Computed values

zircon-type HfSiO$_4$, $\mathrm{Si_{Hf}}$–$\mathrm{Si_{Hf}}$ complex, charge +3, spin 3/2, about C1 symmetry, nucleus: O with 1 Si at 1.71 Å and 1 Hf at 2.33 Å, 3.05 Å from the atom with the most spin / r2SCAN on HSE06 geometries (remark: in a test radical the isotropic part was over 25% off the all-electron value) / isotropic ¹⁷O hyperfine constant A$_{iso}$ -33.2 MHz / anisotropic ¹⁷O hyperfine coupling constant b (A∥ = a + 2b) -39.1 MHz
monoclinic HfO$_2$, $\mathrm{Lu_{Hf}}$–$\mathrm{Lu_{Hf}}$ complex, charge -1, spin 1/2, about C1 symmetry, nucleus: O with 3 Hf at 2.05 to 2.15 Å, 2.68 Å from the atom with the most spin / DD-PBE0 on HSE06 geometries (remark: this charge is never the stable one) / isotropic ¹⁷O hyperfine constant A$_{iso}$ -12.8 MHz / anisotropic ¹⁷O hyperfine coupling constant b (A∥ = a + 2b) -13.3 MHz / C$_Q$(¹⁷O) -1.51 MHz / net spin within the atom's Voronoi cell 0.077 electrons
alpha-Al2O3 in R-3c, Ca on Al's site next to Zn on Al's site, charge -1, spin 1/2, about C1 symmetry, nucleus: O with 2 Al at 1.84 to 1.90 Å, 1 Zn at 2.04 Å and 1 Ca at 2.12 Å, 2.2 Å from the atom with the most spin / PBEsol on HSE06 geometries / isotropic ¹⁷O hyperfine constant A$_{iso}$ -52.4 MHz / anisotropic ¹⁷O hyperfine coupling constant b (A∥ = a + 2b) -57.6 MHz / C$_Q$(¹⁷O) -5.63 MHz / net spin within the atom's Voronoi cell 0.362 electrons
HfZrO$_4$ in Pc, $\mathrm{Ti_{Hf}}$–$\mathrm{F_{O}}$ complex, polar orthorhombic phase, Hf and Zr in alternate (001) planes, charge +2, spin 1/2, on the O site with 1 Hf and 2 Zr at a mean 2.11 Å, about C1 symmetry, nucleus: O with 1 Ti at 2.10 Å, 1 Hf at 2.16 Å, 1 O at 2.22 Å and 1 Zr at 2.36 Å, with the most spin / DD-PBE0 on HSE06 geometries / isotropic ¹⁷O hyperfine constant A$_{iso}$ -58.3 MHz / anisotropic ¹⁷O hyperfine coupling constant b (A∥ = a + 2b) -89.8 MHz / C$_Q$(¹⁷O) -8.24 MHz / net spin within the atom's Voronoi cell 0.572 electrons